When Ni2KO4 (space group P2_1/m, #11) is calculated with r2SCAN+U, the bulk modulus K is 88 GPa. We ran r2SCAN meta-GGA on Ga3CuO6 (space group Pc, #7) and found that its theoretical E_g is 0.76 eV.